Calculated properties

La in place of Zn at the 180° domain wall on (21-30) in wurtzite ZnO, an IDB* with a kink every 2½ cells, whose step moves those kinks, charge +1, one defect per 89 Å² of wall; HSE06 on r²SCAN+rVV10 geometries (remark: not checked against measurements; uncorrected for its images' field, which can attract the wall); easier-direction activation barrier for a domain-wall step across the defect: 0.241 eV; energy barrier for the domain wall to step through the defect in the harder direction: 0.252 eV; overall energy barrier for the domain wall to pass the defect, easier direction: 0.557 eV; highest overall energy barrier for domain-wall motion past the defect in the harder direction: 0.598 eV
Al substituting for Hf paired with an O vacancy at the 180° domain wall on (110) in polar orthorhombic (Pca2₁) Hf₀.₅Zr₀.₅O₂, with the tetragonal pattern reversed and the polar layers in register, cations ordered in planes that alternate along c, charge +1, defect at (0, 0, 0) and (0.25, -0.25, 0.25) of the non-polar parent's cell, 3-fold O site, one defect per 74 Å² of wall, wall moving with oxygen crossing the cation plane; LDA on r²SCAN+rVV10 geometries (remark: not checked against measurements; depends on the cell's width; an upper bound; uncorrected for its images' field, which can attract the wall); easier-direction activation barrier for a domain-wall step across the defect: 0.344 eV; energy barrier for the domain wall to step through the defect in the harder direction: 0.788 eV; overall energy barrier for the domain wall to pass the defect, easier direction: 0.821 eV; highest overall energy barrier for domain-wall motion past the defect in the harder direction: 0.821 eV
N substituting for O at a (112̄0)-oriented 180° domain wall in R3c LiNbO₃, the Y wall, charge -1, defect at (0.875, 0.25, 0.625) of the non-polar parent's rhombohedral cell, one defect per 82 Å² of wall; r²SCAN+rVV10 (remark: not checked against measurements; uncorrected for its images' field, which can attract the wall); easier-direction activation barrier for a domain-wall step across the defect: 0.193 eV; energy barrier for the domain wall to step through the defect in the harder direction: 0.198 eV; overall energy barrier for the domain wall to pass the defect, easier direction: 0.295 eV; highest overall energy barrier for domain-wall motion past the defect in the harder direction: 0.296 eV
F in place of O at the 180° domain wall on (010) in polar orthorhombic (Pca21) HfO2, with the tetragonal pattern reversed and the polar layers in register, which is locally Pbca, charge +1, defect at (0.25, 0.75, 0.25) of the non-polar parent's cell, 3-fold O site, one defect per 53 Å² of wall, wall moving with oxygen crossing the cation plane; r²SCAN+rVV10 (remark: not checked against measurements; uncorrected for its images' field, which can attract the wall); easier-direction activation barrier for a domain-wall step across the defect: 0.860 eV; energy barrier for the domain wall to step through the defect in the harder direction: 0.923 eV; overall energy barrier for the domain wall to pass the defect, easier direction: 0.943 eV; highest overall energy barrier for domain-wall motion past the defect in the harder direction: 0.944 eV
Zr in place of Hf at the 180° domain wall on (110) in polar orthorhombic (Pca21) Hf0.5Zr0.5O2, with the tetragonal pattern reversed and the polar layers in register, cations ordered in planes that alternate along c, charge 0, defect at (0.5, 0.5, 0) of the non-polar parent's cell, one defect per 74 Å² of wall, wall moving with oxygen crossing the cation plane; r²SCAN on r²SCAN+rVV10 geometries (remark: not checked against measurements; depends on the cell's width); easier-direction activation barrier for a domain-wall step across the defect: 0.248 eV; energy barrier for the domain wall to step through the defect in the harder direction: 0.280 eV; overall energy barrier for the domain wall to pass the defect, easier direction: 0.287 eV; highest overall energy barrier for domain-wall motion past the defect in the harder direction: 0.288 eV; domain-wall propagation barrier in the absence of the defect, at equal wall area: 0.262 eV
La(Hf) substitutional point defect at the 180° domain wall with (010) wall plane in FE orthorhombic Pca2_1 HfO₂, with the tetragonal pattern kept and the polar layers in register, charge -1, defect at (0, 0, 0) of the non-polar parent's cell, one defect per 53 Å² of wall, wall moving with oxygen staying in its cation tetrahedron; LDA on r²SCAN+rVV10 geometries (remark: not checked against measurements; no true barrier, as the top lies below an end in this method; uncorrected for its images' field, which can attract the wall); easier-direction activation barrier for a domain-wall step across the defect: -0.011 eV; energy barrier for the domain wall to step through the defect in the harder direction: 0.482 eV
V_O at the 180° domain wall parallel to (010) in the polar orthorhombic Pca2₁ phase of HfO₂, with the tetragonal pattern reversed and the polar layers in register, which is locally Pbca, charge 0, defect at (0.25, 0.25, 0.25) of the non-polar parent's cell, 4-fold O site, one defect per 53 Å² of wall, wall moving with oxygen crossing the cation plane; PBEsol on r²SCAN+rVV10 geometries (remark: not checked against measurements); easier-direction activation barrier for a domain-wall step across the defect: 0.834 eV; energy barrier for the domain wall to step through the defect in the harder direction: 0.844 eV; overall energy barrier for the domain wall to pass the defect, easier direction: 0.834 eV; highest overall energy barrier for domain-wall motion past the defect in the harder direction: 0.844 eV; domain-wall propagation barrier in the absence of the defect, at equal wall area: 0.806 eV
Mg dopant on the Al sublattice at the (101̄0)-plane 180° domain wall in wurtzite AlN, the zigzag inversion boundary IDB*, at +2% biaxial strain across the polar axis, charge -1, one defect per 93 Å² of wall, wall moving held flat; PBEsol on r²SCAN+rVV10 geometries (remark: not checked against measurements; uncorrected for its images' field, which can attract the wall); easier-direction activation barrier for a domain-wall step across the defect: 2.176 eV; energy barrier for the domain wall to step through the defect in the harder direction: 2.379 eV; overall energy barrier for the domain wall to pass the defect, easier direction: 2.415 eV; highest overall energy barrier for domain-wall motion past the defect in the harder direction: 2.440 eV